Calculated properties

V₄AgAuS₈ (space group Cm, no. 8), at p = 1.5 GPa by rSCAN => calculated band gap E_g 0.00 eV
HfZrS₃ (space group C2/m, no. 12), +0.8% uniaxial deformation along [100] by r²SCAN => calculated band gap E_g 0.00 eV
CrCoAl (space group I4mm) by WC => calculated band gap E_g 0.00 eV
C₂₂H₂F₁₀O₂S₃ (space group P-1, no. 2) by HISS => calculated band gap E_g 2.74 eV
TeSe₃O (space group P1, no. 1), at p = 2 GPa by GGA-PBEsol => calculated band gap E_g 0.81 eV
Zr₆IrCo (space group I4/mmm, no. 139), in the Ti₆IrCo lattice by r²SCAN => calculated band gap E_g 0.00 eV
SnGe2Si2 (space group Imm2), +4.5% uniaxial strain along [100] by LAK (remark: doubtful: so small a gap may close between the k-points) => calculated band gap E_g 0.10 eV
CuInSe₂ (space group R-3m, no. 166) by HSE => calculated band gap E_g 0.00 eV [experiment: CuInSe2 (phase not stated): band gap 1.04 eV (bulk material)]
SiS (space group Cmc2₁, no. 36) by HSE06+D3(BJ) (remark: doubtful: the cells may differ in a second way, such as a distortion that only some of them made, so their differences needn't come from the stated change) => calculated band gap E_g 0.66 eV
SrPb2SnTe3S (space group Pm), +1% uniaxial strain along [100] by HSE => calculated band gap E_g 1.12 eV
Ba₂ZnMg (space group Imm2, no. 44) by HSE12s+SOC => calculated band gap E_g 0.00 eV
CsVBr6 (space group F-43m), on the lattice of CsVCl6 by HSE => calculated band gap E_g 1.18 eV
BaSrO4 (space group C2/m), at 12 GPa by M11 => calculated band gap E_g 9.42 eV
RbKAg2Cl6 (space group P-1), at 8 GPa by PBEsol+D3(BJ) => calculated band gap E_g 0.00 eV
Y₂TiIrSi₂ (space group P-4m2, no. 115), in the Y₂TiCoSi₂ lattice by r²SCAN => calculated band gap E_g 0.00 eV
Ca₂ZrTiO₆ (space group P4/mmm, no. 123) by evGW0@r²SCAN => calculated band gap E_g 4.09 eV
La10Ag8LiZn (space group I4/mmm) by HSE => calculated band gap E_g 0.00 eV
ReSTe (space group F-43m, no. 216), biaxially strained by +2% in the (111) plane by HSE => calculated band gap E_g 0.26 eV
Al₂SeSCl₂ (space group Pm, no. 6) by MN12-SX => calculated band gap E_g 4.87 eV
Mo₂CoAg (space group Pmm2, no. 25) by r²SCAN => calculated band gap E_g 0.00 eV
Al₂Se₃S₂ (space group Cm, no. 8) by vdW-DF-cx => calculated band gap E_g 1.76 eV
SrGaSiH (space group P3m1, no. 156), +2.4% equibiaxial strain in (10-10), other strain components zero by GW (G0W0@HSE06) => calculated band gap E_g 1.12 eV
TaTi₂Se₆ (space group C2/m, no. 12), in the TaSn₂Se₆ lattice by HSE06+D3(BJ) => calculated band gap E_g 0.00 eV
MnPt₇ (space group I4/mmm, no. 139), +1.5% uniaxial deformation along [001] by r²SCAN => calculated band gap E_g 0.00 eV